Simulation summary

Ga3AlP2As2 (space group Fmm2, No. 42) by GFN1-xTB (tight binding) -> energy of mixing from Al2PAs and Ga2PAs in the P-4m2 structure -29.90 meV/atom